Computed values

AlCaLiN₂ (P3m1) / r²SCAN / calculated density: 3.05 g/cm^3 / E_hull (compound itself excluded from the hull): 104 meV atom⁻¹ / cohesive energy: 4.49 eV atom⁻¹
Cl₄Li₂Mg (Pc) / r²SCAN / calculated density: 1.77 g/cm^3 / E_hull (compound itself excluded from the hull): 51 meV atom⁻¹
Ca₃MgSi₂ (P2₁/m) / LAK / calculated density: 2.22 g/cm^3
BaCu2Si (R-3m) / PBEsol / calculated density: 5.90 g/cm^3 / electronic DOS g(E_F): 0.50 per eV per atom